First-principles data

## BaCaCr2O8 in P-3m1, holes
HSE06 + spin-orbit coupling results
thermoelectric power at 300 K and a carrier density of 1e+18 cm⁻³: 661 μV K⁻¹
thermoelectric power at 300 K and a carrier density of 1e+19 cm⁻³: 463 μV K⁻¹
thermoelectric power at 300 K and a carrier density of 1e+20 cm⁻³: 268 μV K⁻¹
thermoelectric power at 300 K and a carrier density of 1e+21 cm⁻³: 95 μV K⁻¹

## calcium copper oxide Ca5Cu6O12 in P2/c
r2SCAN meta-GGA results
remark: has imaginary modes; without LO-TO splitting
ω_max(Γ): 667 cm-1